First-principles data

The point defect Gaᵢ in ordered Ba₀.₅Sr₀.₅O (space group R-3m, #166) was studied in r2SCAN (remark: may include the filling of a band, with the framework broken), where its binding energy Eb of one inserted Ga atom equals -4.61 eV.